Calculated properties

crystal & space group & functional & remark & E$_{form}$ [eV per atom] \\
\hline
AuLi$_2$ & Pnma & SCAN & doubtful: it includes the strain energy of another functional's geometry & -0.6 \\